Computed values

| Compound | Space group | Method | Remark | Formation energy [eV per atom] |
|---|---|---|---|---|
| ScNbO4 | C2/m | DFT (LDA) | doubtful: it includes the strain energy of another functional's geometry | -3.4 |
| La<sub>3</sub>Au<sub>3</sub>SbAs<sub>2</sub>H<sub>3</sub> | #146 | PET-OMAD-S (machine-learned potential) | - | -0.8 |
| Na<sub>2</sub>SbInTe<sub>4</sub> | #10 | MACE-MPA-0 (machine-learned potential) | - | -0.5 |
| GeSi<sub>3</sub> | #122 | hybrid DFT (HSE06) | - | 0.0 |
| Ta<sub>6</sub>RuCo | #200 | hybrid DFT (HSE06) | - | -0.1 |
| K2ScRuO6 | Fm-3m | DFT-PBEsol | - | -1.9 |
| Hf2CoN | Cmcm | DFT (r2SCAN) | - | -0.9 |
| Si<sub>4</sub>CGe<sub>3</sub> | #38 | DFT (LDA) | - | 0.3 |